Relaxed structures from a DFT study of Cu substituting for Ni at the Σ5 (210)[001] symmetric tilt grain boundary in CsCl-type NiAl

They can include metastable forms and reference structures, such as a clean host or a free molecule. Learned potentials proposed many of the starting structures, and made any amorphous part.

A bicrystal and its third vector (Al88CuNi87), relaxed in r2SCAN:
176
Lattice="5.7275 6.4036 -0.0001 -5.7275 6.4036 0 -0.0003 -0.0002 28.8542" pbc="T T T"
Al -2.149 4.387 0.744
Al 0.714 4.387 0.744
Al 3.578 4.387 0.744
Al 0.714 10.79 0.744
Ni -3.581 6.167 1.605
Ni -0.718 6.167 1.606
Ni 2.146 6.167 1.605
Ni 5.01 6.167 1.605
Al 0.714 1.71 1.884
Al -2.15 8.114 1.885
Al 0.714 8.114 1.885
Al 3.578 8.114 1.884
Ni -0.718 3.603 2.635
Ni 2.145 3.604 2.636
Ni -0.718 10.007 2.635
Ni 2.147 10.007 2.636
Al -2.149 5.529 3.386
Al 0.714 5.529 3.386
Al 3.578 5.529 3.385
Al 0.714 11.932 3.385
Ni -0.718 1.105 3.92
Ni -3.582 7.509 3.919
Ni -0.718 7.51 3.922
Ni 2.147 7.509 3.919
Al -2.149 2.982 4.576
Al 0.714 2.982 4.576
Al -2.15 9.386 4.575
Al 0.715 9.386 4.575
Ni -3.581 4.879 5.262
Ni -0.718 4.879 5.262
Ni 2.146 4.879 5.262
Ni -0.718 11.283 5.261
Al -5.014 6.822 5.87
Al -2.15 6.822 5.869
Al 0.715 6.822 5.869
Al 3.578 6.822 5.87
Ni -0.718 2.324 6.482
Ni -3.582 8.727 6.48
Ni -0.718 8.728 6.479
Ni 2.147 8.727 6.48
Al -2.15 4.258 7.172
Al 0.715 4.258 7.172
Al 3.577 4.259 7.17
Al 0.716 10.663 7.17
Ni -3.581 6.199 7.807
Ni -0.718 6.197 7.804
Ni 2.145 6.199 7.807
Ni 5.01 6.198 7.809
Al 0.715 1.718 8.428
Al -2.147 8.122 8.424
Al 0.712 8.122 8.424
Al 3.578 8.121 8.428
Ni -0.718 3.652 9.087
Ni 2.15 3.655 9.091
Ni -0.717 10.053 9.079
Ni 2.143 10.059 9.091
Al -2.148 5.557 9.734
Al 0.713 5.557 9.734
Al 3.579 5.555 9.737
Al 0.714 11.959 9.736
Ni -0.717 1.067 10.367
Ni -3.569 7.48 10.355
Ni -0.718 7.477 10.367
Ni 2.134 7.48 10.356
Al -2.147 2.999 10.967
Al 0.712 3 10.966
Al -2.146 9.409 10.971
Al 0.711 9.408 10.971
Ni -3.574 4.884 11.685
Ni -0.718 4.891 11.682
Ni 2.139 4.885 11.685
Ni -0.717 11.301 11.713
Al -4.988 6.834 12.264
Al -2.145 6.835 12.3
Al 0.709 6.835 12.3
Al 3.554 6.834 12.265
Ni -0.717 2.337 12.812
Ni -3.59 8.747 12.806
Ni 2.155 8.745 12.806
Ni -0.718 8.765 12.818
Al 3.549 4.149 13.674
Al -2.141 4.17 13.673
Al 0.706 4.171 13.673
Al 0.744 10.55 13.673
Ni -3.578 6.079 14.071
Ni -0.718 6.088 14.082
Ni 2.141 6.08 14.071
Cu 5.012 6.134 14.104
Al -0.718 2.054 15.2
Al -3.588 8.402 15.171
Al -0.718 8.413 15.182
Al 2.152 8.402 15.172
Ni -5.021 6.622 16.037
Ni -2.16 6.631 16.034
Ni 0.723 6.631 16.034
Ni 3.587 6.621 16.036
Al -3.583 4.678 16.311
Al -0.718 4.692 16.32
Al 2.147 4.679 16.311
Al -0.717 11.07 16.37
Ni -2.154 2.79 17.073
Ni 0.719 2.79 17.073
Ni -2.158 9.183 17.074
Ni 0.722 9.183 17.074
Al -0.718 0.862 17.822
Al -3.584 7.263 17.82
Al -0.718 7.262 17.815
Al 2.149 7.262 17.819
Ni -2.151 5.285 18.352
Ni 0.715 5.285 18.352
Ni 3.572 5.285 18.358
Ni 0.72 11.689 18.359
Al -0.718 3.408 19.012
Al 2.145 3.407 19.015
Al -0.718 9.808 19.014
Al 2.146 9.81 19.015
Ni 0.713 1.509 19.696
Ni -2.148 7.911 19.697
Ni 0.713 7.911 19.696
Ni 3.578 7.912 19.696
Al -3.581 5.969 20.307
Al -0.718 5.968 20.303
Al 2.144 5.969 20.307
Al 5.01 5.969 20.305
Ni -2.149 4.063 20.919
Ni 0.713 4.063 20.919
Ni 3.578 4.064 20.919
Ni 0.714 10.468 20.919
Al -0.718 2.128 21.607
Al -3.582 8.531 21.606
Al -0.718 8.532 21.607
Al 2.145 8.531 21.606
Ni -5.014 6.59 22.242
Ni -2.149 6.59 22.241
Ni 0.713 6.59 22.241
Ni 3.578 6.59 22.242
Al -3.582 4.669 22.866
Al -0.718 4.668 22.867
Al 2.145 4.669 22.866
Al -0.718 11.072 22.866
Ni -2.151 2.731 23.524
Ni 0.714 2.731 23.524
Ni -2.15 9.135 23.523
Ni 0.714 9.135 23.523
Al -0.718 0.829 24.17
Al -3.582 7.232 24.169
Al -0.718 7.232 24.169
Al 2.145 7.232 24.169
Ni -2.15 5.318 24.805
Ni 0.713 5.318 24.805
Ni 3.577 5.318 24.805
Ni 0.714 11.722 24.805
Al -0.718 3.387 25.401
Al 2.145 3.387 25.401
Al -0.718 9.79 25.401
Al 2.145 9.79 25.401
Ni 0.714 1.498 26.114
Ni -2.15 7.902 26.115
Ni 0.714 7.902 26.115
Ni 3.577 7.902 26.114
Al -3.582 5.958 26.737
Al -0.718 5.958 26.736
Al 2.145 5.958 26.737
Al 5.009 5.958 26.736
Ni -2.15 4.033 27.239
Ni 0.713 4.033 27.239
Ni 3.577 4.033 27.239
Ni 0.713 10.437 27.239
Al -0.718 2.216 28.107
Al -3.582 8.62 28.107
Al -0.718 8.62 28.107
Al 2.145 8.62 28.107
Ni -5.014 6.71 28.509
Ni -2.15 6.71 28.509
Ni 0.713 6.71 28.509
Ni 3.577 6.71 28.509

A bicrystal and its third vector (Al44CuNi43), relaxed in r2SCAN:
88
Lattice="5.7275 0 0 2.8638 6.4036 0.0001 -0.0001 0.0005 28.8722" pbc="T T T"
Al 3.579 4.393 0.746
Al 6.443 4.393 0.746
Ni 5.011 6.171 1.609
Ni 7.875 6.171 1.609
Al 3.579 1.715 1.887
Al 6.443 1.715 1.887
Ni 2.147 3.607 2.637
Ni 5.011 3.608 2.636
Al 3.579 5.532 3.388
Al 6.443 5.532 3.388
Ni 2.147 1.109 3.924
Ni 5.011 1.11 3.921
Al 3.579 2.986 4.576
Al 6.443 2.986 4.576
Ni 5.011 4.882 5.263
Ni 7.875 4.881 5.264
Al 0.715 0.419 5.871
Al 3.58 0.419 5.871
Ni 2.147 2.325 6.479
Ni 5.011 2.325 6.477
Al 3.582 4.26 7.172
Al 6.44 4.26 7.172
Ni 5.011 6.201 7.808
Ni 7.875 6.195 7.809
Al 3.585 1.721 8.424
Al 6.437 1.72 8.424
Ni 2.147 3.648 9.079
Ni 5.011 3.66 9.098
Al 3.576 5.557 9.739
Al 6.446 5.557 9.739
Ni 2.147 1.09 10.34
Ni 5.011 1.074 10.369
Al 3.577 3.007 10.975
Al 6.445 3.007 10.975
Ni 5.011 4.888 11.692
Ni 7.875 4.898 11.721
Al 0.741 0.437 12.264
Al 3.554 0.437 12.264
Ni 5.011 2.323 12.818
Ni 2.147 2.357 12.824
Al 3.605 4.152 13.676
Al 6.418 4.152 13.676
Ni 5.011 6.091 14.073
Cu 7.875 6.144 14.115
Al 2.148 2.022 15.191
Al 5.011 2.056 15.215
Ni 0.719 0.235 16.049
Ni 3.576 0.234 16.05
Al 5.011 4.694 16.33
Al 2.148 4.687 16.382
Ni 3.579 2.795 17.095
Ni 6.443 2.795 17.095
Al 2.147 0.873 17.838
Al 5.011 0.868 17.837
Ni 3.585 5.299 18.375
Ni 6.437 5.299 18.375
Al 2.147 3.42 19.036
Al 5.011 3.418 19.033
Ni 0.714 1.521 19.714
Ni 3.581 1.521 19.714
Al 5.011 5.983 20.326
Al 7.875 5.981 20.324
Ni 3.58 4.076 20.938
Ni 6.442 4.076 20.938
Al 2.148 2.139 21.625
Al 5.011 2.138 21.626
Ni 0.715 0.197 22.261
Ni 3.58 0.196 22.261
Al 2.148 4.679 22.886
Al 5.011 4.679 22.887
Ni 3.579 2.74 23.543
Ni 6.443 2.74 23.543
Al 2.148 0.837 24.189
Al 5.011 0.837 24.189
Ni 3.579 5.328 24.825
Ni 6.443 5.328 24.825
Al 2.148 3.396 25.42
Al 5.011 3.396 25.42
Ni 0.716 1.507 26.134
Ni 3.579 1.507 26.135
Al 5.011 5.967 26.756
Al 7.875 5.967 26.757
Ni 3.58 4.042 27.258
Ni 6.443 4.042 27.258
Al 2.147 2.225 28.126
Al 5.011 2.225 28.127
Ni 0.716 0.315 28.529
Ni 3.579 0.315 28.529

A bicrystal and its third vector (Al22CuNi21), relaxed in r2SCAN:
44
Lattice="2.8638 0 0 0 6.4036 -0.0012 -0.0001 -0.0054 28.9231" pbc="T T T"
Al 0.713 4.391 0.747
Ni 2.146 6.171 1.608
Al 0.714 1.713 1.89
Ni 2.145 3.607 2.638
Al 0.714 5.532 3.388
Ni 2.145 1.107 3.927
Al 0.713 2.982 4.575
Ni 2.146 4.876 5.263
Al 0.713 0.41 5.873
Ni 2.145 2.318 6.475
Al 0.714 4.25 7.171
Ni 2.146 6.181 7.812
Al 0.714 1.71 8.418
Ni 2.146 3.64 9.09
Al 0.714 5.544 9.746
Ni 2.146 1.089 10.34
Al 0.715 3.005 10.989
Ni 2.147 4.887 11.747
Al 0.715 0.437 12.225
Ni 2.147 2.313 12.848
Al 0.716 4.12 13.692
Cu 2.148 6.149 14.122
Al 2.149 2.061 15.254
Ni 0.717 0.224 16.078
Al 2.149 4.683 16.42
Ni 0.717 2.786 17.145
Al 2.149 0.862 17.875
Ni 0.717 5.298 18.42
Al 2.149 3.413 19.081
Ni 0.717 1.514 19.754
Al 2.149 5.976 20.37
Ni 0.717 4.068 20.984
Al 2.149 2.13 21.669
Ni 0.717 0.188 22.306
Al 2.149 4.67 22.933
Ni 0.717 2.729 23.592
Al 2.148 0.825 24.236
Ni 0.717 5.315 24.874
Al 2.148 3.385 25.469
Ni 0.716 1.496 26.183
Al 2.148 5.957 26.803
Ni 0.717 4.031 27.31
Al 2.148 2.213 28.176
Ni 0.716 0.303 28.578
